Calculated properties

tetragonal Li<sub>2</sub>CdGeTe<sub>4</sub> (I-42m) by PET-OMat-S (machine-learned potential) → formation energy -0.5 eV/atom
orthorhombic CoRuNi<sub>2</sub> (Pmm2), Pmm2 ordered phase by DFT-PBEsol → formation energy 0.1 eV/atom
Hf2ZrTi3Sn3 (Amm2) by DFT-PBEsol → formation energy -0.4 eV/atom
trigonal MgCd<sub>4</sub>Zn<sub>3</sub>S<sub>8</sub> (P3m1) by SCAN (remark: doubtful: it includes the strain energy of another functional's geometry) → formation energy -0.9 eV/atom
Ga4NbO8 (C2/m) by DFT (LDA) (remark: doubtful: it includes the strain energy of another functional's geometry) → formation energy -2.4 eV/atom
ZrSb2O6F2 (P-3m1) by rev-vdW-DF2 → formation energy -2.0 eV/atom
orthorhombic La<sub>2</sub>FeRhGe<sub>4</sub> (Amm2) by DFT-PBEsol → formation energy -0.7 eV/atom
Ba2SrCu3As3 (R32), R32 order with 58% unlike pairs by r2SCAN+SOC → formation energy -0.9 eV/atom